First-principles data

[LDA] InSnBi intermetallic [F-43m]: volume = 32.0 Å³ per atom
[PBEsol] Fe2GaB2 (iron gallium boride) [P2/m] (remark: doubtful: it relaxed to a cell whose proportions differ from the given one's by over 8%): volume = 9.0 Å³ per atom
[HSE06] AlTe [Fm-3m] (remark: without LO-TO splitting): highest zone-center phonon frequency = 133 cm⁻¹
[r²SCAN] SnSi (tin silicide) [Amm2]: density = 4.489 g/cm³, mean distance to the nearest neighbour = 2.487 Å, mean distance from Si to its 4 nearest neighbours = 2.545 Å
[HSE06] FeIr2Cd3 intermetallic [P4/mmm], fixed FeIr2Al3 cell (remark: without LO-TO splitting): highest zone-center phonon frequency = 340 cm⁻¹
[HSE06] SrIrGe3 (strontium iridium germanide) [I4mm]: lowest optical phonon at the zone centre (negative if imaginary) = 98.38 cm⁻¹
[r²SCAN] LaAuS2 (lanthanum gold sulfide) [Pmma] (remark: without LO-TO splitting): highest zone-center phonon frequency = 336 cm⁻¹
[HSE06] Cu2Ga2Se3Te [C2] (remark: without LO-TO splitting): highest zone-center phonon frequency = 242 cm⁻¹